When Rb2NaAgTiSe4 (C222, orthorhombic) (pressure: 2 GPa) is calculated with r2SCAN+D3(BJ)-ATM, the lowest optical phonon at the zone centre (negative if imaginary) is 17.18 cm⁻¹, the mean electronic relative permittivity is 4.588 and the long-wavelength refractive index (mean over directions) is 2.142. We ran DFT-PBEsol on HgP2 (P6_3/mmc, hexagonal) and found that its lowest optical phonon at the zone centre (negative if imaginary) is 17.33 cm⁻¹.